First-principles data

HSE06 (partly with r2SCAN force constants) + T-matrix and Boltzmann transport run on β-Si3N4 (P63/m), Al on Si's site, neutral, 1 unpaired electron, 1e20 defects/cm³, averaged over directions (remark: the same calculation in r2SCAN missed its lab check; leaves out scattering by the defect's spin or reorientation; this method makes the pure crystal's conductivity far too high) finished: 300 K thermal resistivity rise due to defects = 3.3 m K/kW